First-principles data

1. K₆FeCl₈ [Immm]: r2SCAN+U+rVV10 shifted to the HSE06 gap refractive index in the long-wavelength limit 1.56, high-frequency dielectric constant 2.44, refractive index at a wavelength of 589 nm 1.58, Abbe no. 45, direct absorption onset at α = 1 μm⁻¹ 5.48 eV, calculated excess of the optical onset over the energy gap 1.56 eV
2. Cs2UF6 [Immm]: r2SCAN+U shifted to the HSE06 gap refractive index in the long-wavelength limit 1.52, high-frequency dielectric constant 2.31, refractive index at a wavelength of 589 nm 1.53, optical anisotropy Δn in the long-wavelength limit 0.014, Δn at 589 nm 0.014, Abbe no. 74